{"compound": "C_Si + H near the 4H-SiC/SiO₂ interface (polar faces)", "system": "1.4 Å from the SiO₂/4H-SiC(0001̄) C-face interface (interface 2), on the 4H-SiC side", "method": "HSE06", "remark": "one site in one model; not checked against measurements", "binding energy (bound if positive) versus interstitial H at a depth of 7.0 Å in 4H-SiC, Fermi energy at mid-gap of 4H-SiC [eV]": 1.65, "binding energy (bound if positive) versus interstitial H at a depth of 7.0 Å in 4H-SiC, Fermi energy at the CBM of 4H-SiC [eV]": 0.82}